Calculated properties

formula & symmetry & system & theory & remark & result \\
\hline
ordered Zr0.5Ti1.5N (010) & #38 & 6.9 Å film & MS1 & - & density of states N(E) averaged over approximately E_F ± 0.2 eV 0.693 states/eV per atom \\
Ti3InAl2 & P4/mmm & - & LDA & doubtful: it includes the strain energy of another functional's geometry & E_f -0.35 eV per atom \\
Cu11Sb3 & #6 & - & r2SCAN & - & lattice parameter along the a axis 4.807 angstrom; lattice parameter b 4.254 angstrom; lattice constant c 9.866 angstrom \\
Fe2Pd6Ag (001) & #12 & 7.6 Å film & r2SCAN & - & work function Φ 4.27 eV \\
Ca3ScCu3Au & #139 & - & r2SCAN & - & average volume per atom 21.2 A^3/atom \\
TiC2O6 & #14 & B at the C position (BC), 25% B & r2SCAN & doubtful: it relaxed to a cell whose proportions differ from the given one's by over 8% & net magnetic moment of the simulation cell (spin only) 1 μ_B; maximum site-projected spin moment 0.272 μ_B \\
Sr2Au3Al & Pmm2 & - & HSE12s & - & density of states N(E) averaged over approximately E_F ± 0.4 eV 0.480 states/eV per atom \\
CrB-type ZrAl & #63 & Na at the Zr position (NaZr), 1 in 12 & r2SCAN & - & lattice parameter along the a axis 3.373 angstrom; lattice parameter b 10.92 angstrom; lattice constant c 4.297 angstrom; average bond length at the dopant site (13 nearest neighbors) 3.165 angstrom; atomic volume change ΔΩ/Ω_0 0.793 % \\
GaBNP (11-20) & #156 & 4.8 Å film & r2SCAN & - & surface formation energy 1.20 J/m² \\
fergusonite YNbO4 & C2/c & As substituting for Nb, 1 in 4 & HSE06 & - & energy of substitution 4.97 eV \\
CaCo2Ga3 & #63 & Cd at the Ga position (CdGa) (9-fold site), 1 in 12 & vdW-DF-cx & doubtful: it includes the strain energy of another functional's geometry & energy of substitution 1.43 eV \\
ScNi2B & P3212 & Fe substituting for Ni, 1 in 18 & MACE-MPA-0+D3(BJ) (machine-learned potential) & - & energy of substitution 0.45 eV \\